Computed values

[PBEsol] La2Co3Ge in R-3m, constrained to the La2Rh3Ge lattice: average DOS within approximately ±0.2 eV of the Fermi level = 0.909 states/eV per atom
[r²SCAN] LaMo2B2N in I4/mmm: average DOS within approximately ±0.2 eV of the Fermi level = 0.317 states/eV per atom, orientationally averaged unscreened plasma frequency = 5.316 eV, Drude plasma frequency for light polarized in the basal plane = 5.492 eV, Drude ħω_p (c-axis component) = 4.946 eV, ρ × λ (directional average) = 12.25 10⁻¹⁶ Ω m², (ρλ)_ab = 12.21 10⁻¹⁶ Ω m²
[PBEsol] Nb3Ru4Cu in I4/mmm, -2.4% isotropic strain within the (001) plane: average DOS within approximately ±0.2 eV of the Fermi level = 0.343 states/eV per atom, E_strain = 19.48 meV atom⁻¹, average of the two in-plane principal stresses (tension taken as positive) = -8.456 GPa
[r²SCAN] BaIn2 in Imma, +0.75% biaxial strain in the (001) plane: average DOS within approximately ±0.2 eV of the Fermi level = 0.190 states/eV per atom, E_strain = 0.720 meV atom⁻¹, average of the two in-plane principal stresses (tension taken as positive) = 0.459 GPa
[TM] Ta7W in Cmmm: average DOS within approximately ±0.2 eV of the Fermi level = 1.183 states/eV per atom
[PBEsol] VTiSi2C4 in P3m1 (remark: doubtful: the average over energy may be far from the value at the Fermi level itself, and can even change the other way): average DOS within approximately ±0.2 eV of the Fermi level = 0.299 states/eV per atom
[HSE06] Sb3Ga2PAs4 in Imm2: average DOS within approximately ±0.2 eV of the Fermi level = 0.226 states/eV per atom
[LDA] Pt6SiGe3 in C2/m: average DOS within approximately ±0.2 eV of the Fermi level = 0.382 states/eV per atom
[rev-vdW-DF2] ScGeSe3 in Cmc2_1: average DOS within approximately ±0.2 eV of the Fermi level = 0.275 states/eV per atom
[r²SCAN+rVV10] Sb3AlN3P in P3m1: average DOS within approximately ±0.2 eV of the Fermi level = 0.144 states/eV per atom
[optB88-vdW] L12 VPd3, +2.4% isotropic strain within the (111) plane (remark: not the ground state): average DOS within approximately ±0.2 eV of the Fermi level = 1.277 states/eV per atom, average Fermi velocity = 2.144 10⁵ m/s, DOS spin polarization near E_F = 84.75 %, maximum site-projected spin moment = 1.416 μ_B, E_strain = 16.96 meV atom⁻¹, average of the two in-plane principal stresses (tension taken as positive) = 7.419 GPa
[PBEsol] LiNi2P2 in I4/mmm, +4.5% isotropic strain within the (001) plane: average DOS within approximately ±0.2 eV of the Fermi level = 0.501 states/eV per atom, E_strain = 29.55 meV atom⁻¹, average of the two in-plane principal stresses (tension taken as positive) = 7.833 GPa
[revTPSS] Ti4V2CN in P-3m1: average DOS within approximately ±0.2 eV of the Fermi level = 1.138 states/eV per atom
[LDA (VWN)] CaF2-type CoSi2, +2% isotropic strain within the (111) plane: average DOS within approximately ±0.2 eV of the Fermi level = 0.359 states/eV per atom, average Fermi velocity = 7.169 10⁵ m/s
[r²SCAN] LaAg2Si2 in I4/mmm: average DOS within approximately ±0.2 eV of the Fermi level = 0.247 states/eV per atom
[r²SCAN] MoNiSi in Imma: average DOS within approximately ±0.2 eV of the Fermi level = 0.607 states/eV per atom, orientationally averaged unscreened plasma frequency = 3.328 eV, ρ × λ (directional average) = 14.42 10⁻¹⁶ Ω m²